DFT results

bare Cu(111), reaction Ru(EtCp)2 → Ru(EtCp)* + EtCp* (Ru(EtCp)2 = bis(ethylcyclopentadienyl)ruthenium) at a full inhibitor layer of butylamine (bound by BuNH2 → C4H10N* + ½ H2; 6.1 per nm²), less one molecule per cell,, 1.48 nm² cell, gas at 10 Pa by transition-state theory on rev-vdW-DF2//r²SCAN+rVV10 (remark: not checked against measurements; from a constrained structure, not a true saddle; the final products' energy is unknown; the inhibitors move aside, over an unknown barrier; with estimated vibrations) -> log10 of the net rate per site in s⁻¹, ignoring competing reactions (150 °C) -69.7, log10 of the net rate per site in s⁻¹, ignoring competing reactions (250 °C) -56.5, log10 of the net rate per site in s⁻¹, ignoring competing reactions (350 °C) -47.5
TS of the ligand exchange SiBr₄(g) + AlH₃(g) → SiHBr₃(g) + AlH₂Br(g), step 2 of 2 on the singlet surface by ωB97X-D3(BJ) -> magnitude of the imaginary frequency 68 cm-1, Si-Al distance (additional bond between the two reactants) 2.93 Å, Si-Al Mayer bond order (additional bond between the two reactants) 0.17, total Hirshfeld charge on the first reactant's atoms -0.01 e
gas-phase reaction CH3CH(CH3)OH → CH3CHCH2 + H2O by r²SCAN-D4//PBE0-D3(BJ) (remark: the same calculation in ωB97M-V missed its lab check on main-group barriers) -> activation enthalpy at 298 K (one step) 245.3 kJ/mol
gas-phase dissociative electron attachment e⁻ + CoCl2(py) → CoCl(py)⁻ + Cl, py: pyridine by B2GP-PLYP-D3(BJ)//ωB97X-D3(BJ) (remark: not checked against measurements; a ground state's spin is unsure) -> thermochemical threshold energy at 0 K 2.76 eV
gas-phase reaction Ru(thd)2(CO)2 + H2 → RuH(thd)(CO)2 + Hthd, thd: 2,2,6,6-tetramethyl-3,5-heptanedionato by PBE0-D3(BJ) (remark: not checked against measurements) -> reaction enthalpy at 298 K 48.8 kJ/mol, reaction entropy at 298 K and 1 bar 97 J/(mol K)
2H-MoS₂ (space group P6₃/mmc), point defect Pd(Mo) by DD-RSH-CAM (remark: a less sure level; less sure for a partly filled d or f shell; a lower state may be missing) -> transition level above valence band (0/-1) 0.55 eV, transition level below conduction band (0/-1) 0.92 eV
exchange reaction NbBr₅(g) + AlH₃(g) → NbHBr₄(g) + AlH₂Br(g) by ωB97M-V//ωB97X-D3(BJ) -> Eckart tunneling factor at the highest transition state (100 °C) 1, Eckart tunneling factor at the highest transition state (200 °C) 1, Eckart tunneling factor at the highest transition state (300 °C) 1, Eckart tunneling factor at the highest transition state (400 °C) 1
zircon-type HfSiO₄, point defect Ti(Si) by r²SCAN with HSE06 band edges (remark: the carriers may be the host's own; a charge may not be stable; a further charge may be stable; this method missed its lab check) -> lowest stable charge -2 e
Pd single atom + V_S(top) + V_S(bottom), same column, in free-standing 1H-MoS₂ monolayer, adsorbed state, 79-atom supercell of the sheet by HSE06+rVV10 on r²SCAN+rVV10 geometries -> highest filled level relative to the vacuum (on the atom's side) -6.22 eV, lowest empty level relative to the vacuum (on the atom's side) -4.46 eV
Cr(CO)₆ adsorbed on the hydroxylated anatase TiO₂ (001) surface (4.7 terminal OH nm⁻²), intact molecule, surface coverage 0.78 nm^-2 by r²SCAN+rVV10 (remark: the real surface's reconstruction is left out) -> net Bader charge on the adsorbate -0.01 e, vacuum level shift on adsorption -0.07 eV
an adlayer of CH3O on Ru(10-11), 0.93 nm² cell by rev-vdW-DF2 -> work function (9.7 per nm²) 3.35 eV, mean Bader charge per adsorbate (9.7 per nm²) -0.49 e, work function (10.8 per nm²) 3.04 eV, mean Bader charge per adsorbate (10.8 per nm²) -0.50 e
gas-phase dissociation GaBr3(OMe2)⁺ → GaBr3⁺ + Me2O by ωB97M-V//ωB97X-D3(BJ) (remark: not checked against measurements) -> dissociation energy at 0 K 1.94 eV
amorphous InGaZnO₄ (a-InGaZnO₄), O atom (bonded to 1 In, 1 Ga and 2 Zn; 2.92 Å from the defect) at interstitial H (charge +1; as a hydroxyl; nearest metals Ga at 2.3 Å, Zn at 2.5 Å, Zn at 2.5 Å, In at 2.6 Å and Zn at 2.7 Å) by LAK on r²SCAN geometries (remark: such values missed their lab check; a learned potential made the glass) -> quadrupole coupling C_Q of ¹⁷O 2.54 MHz
Si at the Σ11 (113)[1-10] symmetric tilt grain boundary in fcc Rh, one solute atom per 0.84 nm² by DFT-r2SCAN (remark: only its sign was checked against measurements) -> Rice-Wang change in the work of separation per solute atom (negative if embrittling) (solute at its most stable site on either fracture surface) -0.55 eV, change in the work of separation per area (solute at its most stable site on either fracture surface) -0.11 J/m²
amorphous indium gallium zinc oxide with an atomic ratio of In:Ga:Zn = 3:2:1, Ga atom (neighbours O at 1.80, 1.85 and 1.88 Å; nearest metal Ga at 2.73 Å; 1.9 Å from the defect) at an O vacancy (charge +1; the missing O was bonded to 2 In and 2 Ga; nearest metals Ga at 1.8 Å, Ga at 1.9 Å, In at 2.2 Å, In at 2.4 Å and Ga at 3.5 Å) by HSE06 on r²SCAN geometries (remark: a learned potential made the glass; this form is never the stable one in HSE06) -> net s spin on the atom (in its PAW sphere) 0.027 electrons, net p spin on the atom (in its PAW sphere) 0.064 electrons, net d spin on the atom (in its PAW sphere) 0.024 electrons
clean W(110) surface, Mo(CO)6 adsorbed on a full inhibitor layer of thiophene (bound by thiophene → C4H4S*; 2.7 per nm²), cell footprint 1.48 nm² by transition-state theory on optB88-vdW//r²SCAN+rVV10 (remark: not checked against measurements; with estimated vibrations) -> Arrhenius activation energy of molecular desorption (250 °C) 0.59 eV, log10 of the rate constant of molecular desorption in s⁻¹ (150 °C) 9.4, log10 of the rate constant of molecular desorption in s⁻¹ (250 °C) 10.8, log10 of the rate constant of molecular desorption in s⁻¹ (350 °C) 11.7
two-layer vdW heterostructure stacked AbA BcB with WSe₂ beneath MoSSe (Se-Mo-S from the bottom), stacking sequence read from the bottom up, capital letters denote anions, lattice-matched by strain by rev-vdW-DF2 with spin-orbit coupling (remark: not checked against measurements) -> valence band maximum relative to the vacuum above (at K) -5.884 eV, share of the valence band maximum on layer 1 from the bottom 100 %, share of the valence band maximum on layer 2 from the bottom 0.00 %, conduction band minimum relative to the vacuum above (at 0.55 of the way from Γ to K) -4.814 eV, share of the conduction band minimum on layer 1 from the bottom 60 %, share of the conduction band minimum on layer 2 from the bottom 40 %
bare Mo(110), reaction MoO2Cl2 → MoO2Cl* + Cl* at a full inhibitor layer of benzaldehyde (bound by benzaldehyde → C7H5O* + ½ H2; 2.0 per nm²), less one molecule per cell,, 1.54 nm² cell, gas at 10 Pa by transition-state theory on rev-vdW-DF2//r²SCAN+rVV10 (remark: not checked against measurements; an upper limit; with estimated vibrations) -> log10 of the net rate per site in s⁻¹, ignoring competing reactions (250 °C) 4.2, log10 of the net rate per site in s⁻¹, ignoring competing reactions (400 °C) 4.2, log10 of the net rate per site in s⁻¹, ignoring competing reactions (550 °C) 4.1
amorphous indium gallium zinc oxide with an atomic ratio of In:Ga:Zn = 3:1:1, O atom (neighbours Ga at 1.96 Å (which has 3 O), In at 2.15 Å (4 O), In at 2.23 Å (5 O), In at 2.35 Å (6 O); 2.56 Å from the defect) at an O vacancy holding one H (charge 0; as H on metal; the missing O was bonded to 3 In and 1 Ga; nearest metals Ga at 1.6 Å, In at 2.3 Å, In at 2.5 Å, In at 3.6 Å and Ga at 3.8 Å) by HSE06 on r²SCAN geometries (remark: not checked against measurements; a learned potential made the glass; it may ionize in a larger cell; this form is never the stable one in HSE06) -> isotropic ¹⁷O hyperfine coupling -131 MHz, principal ¹⁷O hyperfine value (smallest in size) -119 MHz, principal ¹⁷O hyperfine value (middle in size) -119 MHz, principal ¹⁷O hyperfine value (largest in size) -155 MHz
an adlayer of N(CH3)2 on Si-terminated TiSi(210) (axes b < c < a), 0.97 nm² cell by rev-vdW-DF2 -> work function (4.1 per nm²) 3.55 eV, mean Bader charge per adsorbate (4.1 per nm²) -0.54 e, work function (5.1 per nm²) 3.34 eV, mean Bader charge per adsorbate (5.1 per nm²) -0.61 e, work function (6.2 per nm²) 2.96 eV, mean Bader charge per adsorbate (6.2 per nm²) -0.70 e
aqueous-phase reaction of HF₂⁻ with SiH(SiH₃)₂-SiH₃ (Si cluster model) that breaks the Si-Si bond, associative pathway, 3 additional explicit waters, etchant concentration 1 mol/L by ωB97M-V/C-PCM//B3LYP-D4 (remark: this method missed its lab check) -> Gibbs energy of the reactant complex relative to the separated reactants (25 °C) 37.0 kJ/mol, Gibbs energy of the first transition state relative to the separated reactants (Si-F forms and 2 H transfers, 25 °C) 73.0 kJ/mol, Gibbs energy of the intermediate relative to the separated reactants (adduct, 25 °C) 67.3 kJ/mol, Gibbs energy of the second transition state relative to the separated reactants (Si-Si breaks and H transfer, 25 °C) 113.9 kJ/mol, Gibbs energy of the product complex relative to the separated reactants (25 °C) -45.7 kJ/mol
Cl in place of O in a stack of (010) monoclinic HfO₂ between (111) Pt electrodes, at interface 1, 2.1 Å away from the last atomic plane of the electrode, bonded to 2×Hf and 1×Pt, 9.4×10¹³ cm⁻² by DFT-r2SCAN (remark: one site in one model) -> number of Bader electrons that the electrode gains from the defect 0.37, length of the Cl atom's shortest bond, to Pt 2.4 Å, Bader charge of the Cl atom -0.62 e
gaseous TeHPh, name: hydrido(phenyl)tellurium by PBE0-D3(BJ)//ωB97X-D3(BJ) (remark: not checked against measurements; the ion is at best metastable) -> adiabatic electron affinity -0.02 eV, anion vertical detachment energy 0.69 eV
parallel-aligned WS₂ bilayer with the top layer shifted halfway from AbA BcB to AbA CaC stacking, stacking listed bottom to top, anions in uppercase by optB86b-vdW (remark: not checked against measurements; sensitive to the choice of valence shells) -> energy relative to AbA BcB stacking 14.55 meV per unit cell, interlayer spacing between the facing atomic planes 3.184 Å